DFT results

Task: estimate the PBEsol result for CaBiF<sub>6</sub> (R-3).
Answer: calculated band gap 0.0 eV

Task: estimate the PET-OMat-S (machine-learned potential) result for TiFeGa (I4mm) (remark: without LO-TO splitting).
Answer: maximum zone-center phonon frequency (no LO-TO splitting) 297 cm^-1

Task: estimate the r2SCAN result for Cd5OS4 (I-4m2).
Answer: effective mass of electrons 0.14 m_0

Q: What does MACE-MPA-0 (machine-learned potential) give for Sr<sub>4</sub>PdCu<sub>3</sub> (Pmm2)?
A: The volume is 29 Å^3/atom.

Q: What does PBEsol+SOC give for KPtAu3C6N6 (P312) (remark: doubtful: a missing or small moment may come from starting with too little spin, or none)?
A: The density of states N(E) averaged over approximately E<sub>F</sub> ± 0.4 eV is 0.331 states/eV per atom.

Q: What does PBEsol give for SrCaO<sub>2</sub> (P-3m1)?
A: The low-frequency dielectric constant is 15.

Task: estimate the WC result for CdHg3S3Se (R3m).
Answer: density of states N(E) averaged over approximately E<sub>F</sub> ± 0.2 eV 0.415 states/eV per atom

Q: What does PBEsol give for TaWCSi (R3m)?
A: The volume is 13 Å^3/atom.

Task: estimate the PET-OMAD-S (machine-learned potential) result for MgPd6Ga (P4/mmm).
Answer: volume 15 Å^3/atom

Task: estimate the OFR2 result for ZnMn2TiO6 (R3).
Answer: net spin moment 0.2 Bohr magnetons per atom

Task: estimate the HSE06 result for Cr<sub>2</sub>NbVO<sub>8</sub> (P2/m).
Answer: net spin moment 0.5 Bohr magnetons per atom

Q: What does rev-vdW-DF2 give for BaRh3Sn2 (P6/mmm) (remark: doubtful: it includes the strain energy of another functional's geometry)?
A: The formation energy per atom is -0.2 eV atom⁻¹.

Q: What does DD-PBE0 give for Ba<sub>3</sub>Pb<sub>2</sub>Nb<sub>4</sub>O<sub>15</sub> (P3m1)?
A: The calculated band gap is 4.3 eV.

Task: estimate the PBEsol result for TiVB<sub>6</sub> (Cm).
Answer: formation energy per atom -0.6 eV atom⁻¹

Task: estimate the DD-r2SCANH result for SrZrN<sub>2</sub> (I-42d).
Answer: calculated lowest direct band-gap energy E<sub>dir</sub> 3.816 eV

Task: estimate the PBEsol result for CrRhPd6 (P4/mmm) (remark: not the ground state; doubtful).
Answer: net spin moment 0.2 Bohr magnetons per atom

Task: estimate the PBEsol result for La<sub>3</sub>Rh<sub>4</sub>Ge<sub>4</sub> (Immm) (-1.5% equibiaxial strain in (001)).
Answer: calculated band gap 0.0 eV

Q: What does M06-HF give for stannite Cu<sub>2</sub>ZnSiTe<sub>4</sub> (I-42m) (+2.4% biaxial strain parallel to (001), zero out-of-plane strain)?
A: The calculated lowest direct band-gap energy E<sub>dir</sub> is 5.843 eV.
Experimentally, unstrained Cu2ZnSiTe4 (stannite, I-42m) has a band gap of 1.47 eV (300 K, direct).

Task: estimate the PBEsol result for Ir<sub>7</sub>Ni<sub>3</sub> (C2/m) (+0.75% equibiaxial strain in (001)) (remark: doubtful).
Answer: net spin moment 0.1 Bohr magnetons per atom

Task: estimate the r2SCAN result for CdAg<sub>4</sub>As<sub>2</sub> (R-3m).
Answer: volume 19 Å^3/atom

Q: What does HSE06 give for Na<sub>2</sub>SiS<sub>3</sub> (C2/m)?
A: The calculated band gap is 3.4 eV.

Task: estimate the PBEsol result for Fr<sub>2</sub>NaLiSe<sub>2</sub> (P-4m2) (remark: without LO-TO splitting).
Answer: maximum zone-center phonon frequency (no LO-TO splitting) 272 cm^-1

Q: What does r2SCAN give for Nb<sub>2</sub>Sn<sub>3</sub>Ge (Fdd2)?
A: The lattice parameter a is 5.665 Å, the cell length b is 18.44 Å, the lattice parameter c is 9.843 Å, the volumetric mass density is 7.942 g/cm³, the mean NN distance is 2.817 Å and the shortest Ge–neighbor distance in the first coordination shell is 2.735 Å.

Task: estimate the r2SCAN result for Sc<sub>5</sub>IrIn<sub>4</sub> (P4/mmm) (-0.5% equibiaxial strain in (001)).
Answer: reflectivity at 589 nm 50.67 %, RI at 589 nm 3.211, extinction coefficient k at 589 nm 2.881, RI at 193 nm 0.827 and extinction coefficient k at 193 nm 2.439